| crystal | symmetry | system | functional | theoretical band-gap energy [eV] |
|---|---|---|---|---|
| NbSe5W | P2_1/m, #11 | +1.6% isotropic strain within the (100) plane | TM | 0.00 |
| Mn2NiO8 | P-3 | spins parallel | r²SCAN+rVV10 | 0.92 |
| Cu12NbTi2 | I4/m, #87 | P = 5 GPa | HSE06 | 0.00 |
| NiPtTe10 | C2/m | -1% biaxial strain in the (001) plane | HISS | 0.00 |